Calculated properties

formula  symmetry  functional  remark  E<sub>vac</sub> − E<sub>VBM</sub> [eV]
monoclinic Fe<sub>2</sub>O(NO<sub>3</sub>)<sub>4</sub>(20-1) surface  #5  r2SCAN+U+rVV10  -  8.1
orthorhombic SrNd<sub>2</sub>O<sub>4</sub>(001) surface  #62  r2SCAN  4f levels left out  5.7
rhombohedral Cs<sub>4</sub>PbMg<sub>3</sub>I<sub>12</sub>(01-12) surface  #166  r2SCAN  -  5.8
tetragonal Rb<sub>2</sub>LaTi<sub>2</sub>O<sub>6</sub>F(001) surface  #139  r2SCAN  -  3.4